Relaxed structures from a DFT study of a free-standing (01-11) film of 6 cation layers cut from hexagonal (P-3m1) La2O3; indexed on a 3.9 × 3.9 × 6.1 Å cell, 2×1 cell, with 3 HCl taken up on each face per 55 Å² cell

They can include metastable forms, forms that only their symmetry keeps from distorting, and reference structures, such as a clean host or a free molecule. Many lattices were held, and may come from another functional. Learned potentials proposed many of the starting structures, and made any amorphous part.

A film (6 Cl, 6 H, 24 La and 36 O atoms), relaxed in r2SCAN+rVV10:
72
Lattice="7.8549 0 0 1.9637 6.9654 0 0 0 33.5" pbc="T T F"
Cl 7.656 3.139 6.985
Cl 1.903 5.67 6.984
Cl 4.25 3.324 7.102
H 6.06 0.125 7.337
H 3.642 6.753 7.385
O 2.076 0.102 8.223
O 5.779 0.276 8.255
H 5.876 3.125 8.575
La 7.929 1.273 9.046
La 3.842 1.318 9.065
La 7.972 4.941 9.251
La 3.845 4.905 9.487
O 5.971 3.05 9.552
O 1.922 3.054 9.647
O 5.925 5.996 10.078
O 1.939 6.071 10.166
O 3.953 1.649 11.341
O 7.831 1.632 11.356
La 1.944 2.812 12.037
La 5.909 2.818 12.065
O 3.93 4.684 12.054
O 7.852 4.657 12.285
La 5.909 6.479 12.422
La 1.955 6.499 12.517
O 1.98 0.618 13.209
O 5.881 0.653 13.226
O 1.988 3.385 14.347
O 5.867 3.378 14.323
La 7.854 4.502 14.999
La 3.928 4.511 15.058
O 1.972 6.328 15.291
O 5.886 6.323 15.337
La 1.98 1.224 15.507
La 5.875 1.214 15.516
O 3.936 2.367 16.195
O 7.847 2.356 16.155
O 3.919 4.985 17.343
O 7.864 4.986 17.304
La 1.959 6.137 17.987
La 5.897 6.119 17.989
O 1.958 1.041 18.165
O 5.897 1.003 18.201
La 7.861 2.838 18.431
La 3.92 2.843 18.507
O 5.92 3.952 19.148
O 1.932 3.977 19.183
O 1.978 6.719 20.278
O 5.88 6.71 20.284
La 5.886 0.839 20.992
La 1.974 0.884 21.072
O 3.921 2.715 21.21
La 1.978 4.543 21.439
O 7.844 2.636 21.472
La 5.88 4.524 21.459
O 3.908 5.72 22.138
O 7.881 5.699 22.161
O 5.799 1.267 23.332
O 2.041 1.359 23.427
O 5.897 4.29 23.849
O 2 4.296 23.943
La 7.755 2.401 24.038
La 4.034 2.456 24.235
La 3.997 6.046 24.428
La 7.739 6.069 24.453
H 1.903 4.233 24.921
O 0.065 0.14 25.124
O 3.794 0.237 25.395
H 7.629 0.397 26.019
H 4.154 0.468 26.269
Cl 8.184 4.096 26.402
Cl 5.965 1.706 26.484
Cl 3.732 4.173 26.516

A film (6 Cl, 6 H, 24 La and 36 O atoms), relaxed in r2SCAN+rVV10:
72
Lattice="7.8549 0 0 1.9637 6.9654 0 0 0 34.2" pbc="T T F"
Cl 5.939 6.774 7.016
Cl 7.755 3.438 7.803
Cl 4.018 3.458 7.798
H 4.181 6.758 8.024
H 7.645 6.912 8.102
O 3.769 6.933 8.912
O 6.043 0.111 9.012
H 5.897 3.181 9.242
La 3.862 1.185 9.557
La 7.952 1.333 9.737
O 5.892 2.994 10.206
La 3.838 4.84 10.219
La 7.927 4.931 10.213
O 1.923 3.019 10.37
O 5.863 5.978 10.754
O 1.987 6.062 10.891
O 3.956 1.578 11.953
O 7.818 1.63 12.075
La 1.983 2.748 12.709
La 5.858 2.752 12.734
O 3.942 4.622 12.814
O 7.832 4.696 12.791
La 5.89 6.456 13.091
La 1.949 6.485 13.209
O 1.984 0.591 13.908
O 5.855 0.612 13.924
O 1.958 3.388 15.019
O 5.882 3.363 14.992
La 3.926 4.498 15.718
La 7.842 4.492 15.703
O 1.96 6.324 15.993
O 5.878 6.299 16.055
La 1.968 1.217 16.199
La 5.873 1.202 16.206
O 7.84 2.353 16.847
O 3.929 2.361 16.861
O 3.908 4.962 18.022
O 7.858 4.962 17.992
La 1.956 6.117 18.667
La 5.883 6.1 18.667
O 1.955 1.027 18.832
O 5.887 0.991 18.868
La 7.853 2.818 19.127
La 3.913 2.826 19.177
O 5.906 3.932 19.834
O 1.931 3.955 19.87
O 1.972 6.712 20.955
O 5.873 6.705 20.964
La 5.879 0.831 21.675
La 1.968 0.875 21.76
O 3.915 2.7 21.933
O 7.838 2.632 22.144
La 1.97 4.535 22.124
La 5.876 4.518 22.143
O 3.901 5.712 22.824
O 7.875 5.694 22.84
O 5.804 1.257 24.012
O 2.025 1.349 24.108
O 5.895 4.284 24.53
O 1.984 4.289 24.624
La 7.747 2.395 24.73
La 4.024 2.447 24.884
La 3.992 6.037 25.115
La 7.737 6.062 25.137
H 1.903 4.223 25.603
O 0.063 0.131 25.815
O 3.79 0.235 26.063
H 7.626 0.385 26.71
H 4.158 0.483 26.93
Cl 8.168 4.094 27.091
Cl 5.958 1.697 27.163
Cl 3.714 4.145 27.184

A film (6 Cl, 6 H, 24 La and 36 O atoms), relaxed in r2SCAN+rVV10:
72
Lattice="7.8549 0 0 1.9637 6.9654 0 0 0 34.8" pbc="T T F"
Cl 5.948 6.785 6.982
Cl 7.758 3.44 7.771
Cl 4.01 3.467 7.766
H 4.188 6.761 7.99
H 7.652 6.916 8.071
O 3.776 6.935 8.877
O 6.049 0.115 8.982
H 5.903 3.184 9.208
La 3.869 1.189 9.525
La 7.961 1.335 9.706
O 5.896 2.997 10.172
La 3.844 4.844 10.187
La 7.932 4.935 10.181
O 1.929 3.022 10.339
O 5.867 5.982 10.723
O 1.994 6.065 10.858
O 3.962 1.581 11.922
O 7.824 1.632 12.043
La 1.989 2.75 12.678
La 5.865 2.756 12.7
O 3.946 4.624 12.788
O 7.836 4.7 12.753
La 5.897 6.46 13.061
La 1.953 6.487 13.176
O 1.989 0.592 13.878
O 5.862 0.616 13.891
O 1.959 3.395 14.988
O 5.89 3.367 14.958
La 3.933 4.503 15.674
La 7.844 4.495 15.681
O 1.961 6.331 15.967
O 5.89 6.297 16.023
La 1.966 1.225 16.17
La 5.883 1.207 16.176
O 3.935 2.367 16.824
O 7.842 2.362 16.826
O 3.916 4.96 17.978
O 7.863 4.964 17.976
La 1.967 6.119 18.626
La 5.884 6.101 18.632
O 1.96 1.03 18.778
O 5.888 0.994 18.834
La 3.917 2.823 19.127
La 7.861 2.83 19.121
O 5.891 3.93 19.814
O 1.96 3.959 19.843
O 1.987 6.71 20.91
O 5.861 6.733 20.925
La 5.896 0.84 21.626
La 1.952 0.866 21.741
O 3.904 2.702 22.014
O 7.869 2.626 22.05
La 1.984 4.571 22.101
La 5.86 4.575 22.124
O 7.88 5.695 22.759
O 3.886 5.745 22.88
O 5.856 1.263 23.944
O 1.983 1.344 24.08
O 5.916 4.306 24.465
La 7.773 2.391 24.622
La 4.006 2.484 24.617
O 1.949 4.328 24.629
La 7.745 5.991 25.096
La 3.981 6.138 25.277
H 1.946 4.142 25.593
O 7.691 0.246 25.819
O 4.074 0.391 25.925
H 0.198 0.41 26.73
H 3.662 0.566 26.813
Cl 3.82 3.864 27.038
Cl 7.94 3.887 27.032
Cl 1.898 0.547 27.818
